Calculations on PtAl8 (space group No. 139) with r2SCAN yield a formation energy from the elements of -0.2 eV/atom.
Calculations on RaGa2GeSe6 (space group No. 1) with r²SCAN+rVV10 yield a formation energy from the elements of -1.0 eV/atom.
With r2SCAN, we obtain for ordered ZrCuSiAs0.5P0.5 (space group No. 99) a formation energy from the elements of -0.7 eV/atom.
With r²SCAN+rVV10, we obtain for NiPdNbTe3 (space group No. 11) a formation energy from the elements of -0.4 eV/atom.
With r2SCAN, we obtain for K3RhO3 (space group No. 2) a formation energy from the elements of -1.2 eV/atom.
Calculations on Sc3AgIn2 (space group No. 123) with r2SCAN yield a formation energy from the elements of -0.5 eV/atom.
With r2SCAN, we obtain for Ti6MnCu (space group I4/mmm) a formation energy from the elements of 0.0 eV/atom.
Calculations on TiW (space group No. 227) with r2SCAN yield a formation energy from the elements of 0.0 eV/atom.
With r²SCAN+U, we obtain for LiMgMoF6 (space group P-31c) a formation energy from the elements of -3.2 eV/atom.
Calculations on lanthanum oxyhydroxide (LaO(OH)) (space group No. 11) with r2SCAN yield a formation energy from the elements of -2.8 eV/atom.
Calculations on KAmBr3 (space group No. 63) with r²SCAN+rVV10 yield a formation energy from the elements of -2.0 eV/atom.
Calculations on CaCr2(P2O7)2 (space group P1) with r²SCAN+U yield a formation energy from the elements of -2.6 eV/atom.
Calculations on Rb2Cd2TeO6 (space group No. 12) with r2SCAN yield a formation energy from the elements of -1.5 eV/atom.
With r2SCAN, we obtain for ScTi2Sn (space group No. 63) a formation energy from the elements of -0.4 eV/atom.
Calculations on LaYIr2P2O2 (space group No. 99) with r2SCAN yield a formation energy from the elements of -2.2 eV/atom.
With r²SCAN+rVV10, we obtain for Cs2SiSeS2 (space group No. 12) a formation energy from the elements of -1.3 eV/atom.
Calculations on Ca5Au2Cd (space group No. 140) with r2SCAN yield a formation energy from the elements of -0.6 eV/atom.
With r²SCAN+rVV10, we obtain for ZrTeS (space group No. 12) a formation energy from the elements of -1.4 eV/atom.
Calculations on Rb2CuICl3 (space group No. 41) with r²SCAN+rVV10 yield a formation energy from the elements of -1.5 eV/atom.
Calculations on BaLaI5 (space group No. 11) with r²SCAN+rVV10 yield a formation energy from the elements of -1.8 eV/atom.
Calculations on C24H18N6O2 (space group No. 2) with r²SCAN+rVV10 yield a formation energy from the elements of 0.0 eV/atom.
Calculations on Fe(SO4)2 (space group C2/m) with r²SCAN+U+rVV10 yield a formation energy from the elements of -1.4 eV/atom.
With r²SCAN+rVV10, we obtain for Ca2ScGaTe5 (space group Cmc21) a formation energy from the elements of -1.3 eV/atom.
With r2SCAN, we obtain for MgZrRh2 (space group No. 123) a formation energy from the elements of -0.8 eV/atom.